DFT results

DFT (r2SCAN) run on Sr2Pd6B (Fm-3m) finished: formation energy = -0.57 eV/atom
DFT (r2SCAN) run on CaZnSi (P6_3/mmc) finished: formation energy = -0.53 eV/atom
DFT (r2SCAN) run on CaPt3O4 (Pm-3n) finished: formation energy = -1.24 eV/atom
DFT (r2SCAN) run on YBe2Ge2 (I4/mmm) finished: formation energy = -0.34 eV/atom
hybrid DFT (HSE06) run on K2AgBi (Cmcm) finished: formation energy = -0.40 eV/atom
DFT (r2SCAN) run on LiHg2In2 (I4/mmm), spin-unpolarized finished: formation energy = -0.13 eV/atom
r2SCAN+rVV10 run on SrS7O22 (P1) finished: formation energy = -1.42 eV/atom
DFT (r2SCAN) run on strontium tungstate (P6_222) finished: formation energy = -2.78 eV/atom; vs expt.: SrWO4 (tetragonal, I41/a): formation enthalpy = -1639.7 kJ/mol (298 K)